First-principles data

With HSE06 on r²SCAN geometries, we obtain for an O atom (bonded to 2 In and 2 Zn; 3.48 Å from the defect) at interstitial H (charge -1; as a hydroxyl; nearest metals Zn at 2.5 Å, In at 2.5 Å, In at 2.7 Å, Zn at 2.7 Å and Zn at 2.8 Å) in InGaZnO₄ quenched into the amorphous state at 270 K ps⁻¹ (remark: such values missed their lab check; a learned potential made the glass; the structure isn't a minimum in HSE06; it may ionize in a larger cell; metals trap two of the electrons, and in HSE06 such forms are almost never as stable as charge +1; includes a lasting rearrangement of the glass) a ¹⁷O quadrupolar coupling constant C_Q of -2.29 MHz.